Computed values

formula & system & theory & remark & Fermi contact term for ⁶⁹Ga [MHz] & anisotropic part (A∥ − a_iso)/2 of the ⁶⁹Ga hyperfine interaction [MHz] \\
\hline
gallium nitride (GaN) & vacancy–Mn complex (v_Ga–Mn_Ga), charge +1, spin 2, about C1 symmetry, nucleus: Ga with 4 N at 1.93 to 1.95 Å, 5.17 Å from the atom with the most spin & r2SCAN on HSE06 geometries & a state with opposed spins is lower; the ground state is unsure; the isotropic part lacks core polarization; in a test radical the isotropic part was over 25% off the all-electron value & -25.0 & -0.24 \\